DFT results

We ran PET-OMat-S (machine-learned potential) on wurtzite-derived Mg2SbN3 and found that its formation enthalpy is -0.42 eV per atom.
We ran HSE on BaSr2Fe3O9 in P-3m1 and found that its formation enthalpy is -2.02 eV per atom.